Simulation summary

| compound | space group | expt. | method | formation energy [eV per atom] |
|---|---|---|---|---|
| LaMnSiH | P4/nmm | - | r2SCAN meta-GGA | -0.71 |
| CuCo3SnSe5 | P-4m2 | - | r2SCAN meta-GGA | -0.25 |
| Mn<sub>2</sub>Ni<sub>3</sub>Ge | I4/mmm | - | r2SCAN meta-GGA | -0.28 |
| layered lithium chromite | - | - | r2SCAN+U | -2.41 |
| Be<sub>4</sub>Co<sub>3</sub>S<sub>7</sub> | R3m | - | r2SCAN meta-GGA | -0.88 |
| LiSrFeAs<sub>2</sub> | P3m1 | - | r2SCAN meta-GGA | -0.72 |
| perovskite potassium cobalt trifluoride | Pm-3m | - | r2SCAN meta-GGA | -2.62 |
| dicobalt boride (Co<sub>2</sub>B) | I4/mcm | - | r2SCAN meta-GGA | -0.18 |
| HfRe | Pm-3m | - | r2SCAN meta-GGA | -0.34 |
| B2 LuIr | Pm-3m | formation enthalpy -171 kJ/mol (298 K, high temperature calorimetry) | r2SCAN meta-GGA | -1.01 |
| BaCaSiO<sub>4</sub> | I-4 | - | r2SCAN meta-GGA | -3.07 |
| potassium iron disulfide (KFeS<sub>2</sub>) | I-4m2 | - | r2SCAN meta-GGA | -0.97 |
| Li<sub>2</sub>ThO<sub>3</sub> | Immm | - | r2SCAN meta-GGA | -2.85 |
| CuMnCl<sub>4</sub> | I-4m2 | - | r2SCAN+U | -1.11 |
| AcCrO3 | Pm-3m | - | r2SCAN+U | -3.20 |
| Heusler Fe<sub>2</sub>TiSn | Fm-3m | - | r2SCAN meta-GGA | -0.12 |